First-principles data

Ru(0001) surface with a 1/4 ML p(2×2) oxygen adlayer in hcp hollow sites, surface Ru atom (bonded to O and 9 Ru, and to 2 C and W of the adsorbate; 0.9 Å below the adsorbate-free surface's top heavy atom) beside reacted W(CO)6 (split into C5O5W (on Ru) and CO (on Ru)), coverage 0.99 × 10¹⁴ cm⁻²; r2SCAN on r2SCAN+rVV10 geometries (remark: other products may be lower); ground-state partial charge on Ru from Bader analysis 0.33 e; final-state Bader charge of Ru, including the core-hole charge 0.01 e